First-principles data

| crystal | symmetry | system | functional | remark | result |
|---|---|---|---|---|---|
| SrZn2O3 | Immm | electrons | r2SCAN with spin–orbit coupling | - | thermoelectric power at 900 K and a carrier density of 1e+18 cm⁻³ -486 μV/K; thermoelectric power at 900 K and a carrier density of 1e+19 cm⁻³ -291 μV/K; thermoelectric power at 900 K and a carrier density of 1e+20 cm⁻³ -121 μV/K |
| Ag2HgSnTe2S2 | Fmm2 | holes | r2SCAN with spin–orbit coupling | The undoped crystal's own electrons and holes change the coefficient by 10 μV/K or more up to 10¹⁹ per cm³ at 300 K, up to 10²⁰ at 600 K and up to 10²⁰ at 900 K, and the second set's often at heavier doping and lower temperature too. Those values, of which some even have their sign reversed, hang on the overlap, and on giving electrons and holes the same relaxation time. r2SCAN can close a real gap. HSE06 gives these bands a gap of 0.29 eV | thermoelectric power at 900 K and a carrier density of 1e+18 cm⁻³ -20 μV/K; thermoelectric power at 900 K and a carrier density of 1e+19 cm⁻³ -2 μV/K; thermoelectric power at 900 K and a carrier density of 1e+20 cm⁻³ 138 μV/K; thermoelectric power at 900 K and a carrier density of 1e+21 cm⁻³ 118 μV/K |
| kalsilite (AlKSiO4) | P63, hexagonal | electrons | HSE06 with spin–orbit coupling | - | thermoelectric power at 900 K and a carrier density of 1e+18 cm⁻³ -546 μV/K; thermoelectric power at 900 K and a carrier density of 1e+19 cm⁻³ -349 μV/K; thermoelectric power at 900 K and a carrier density of 1e+20 cm⁻³ -165 μV/K |
| LaSiP3 | P21/c | holes | HSE06 with spin–orbit coupling | - | thermoelectric power at 900 K and a carrier density of 1e+18 cm⁻³ 722 μV/K; thermoelectric power at 900 K and a carrier density of 1e+19 cm⁻³ 536 μV/K; thermoelectric power at 900 K and a carrier density of 1e+20 cm⁻³ 337 μV/K; thermoelectric power at 900 K and a carrier density of 1e+21 cm⁻³ 139 μV/K |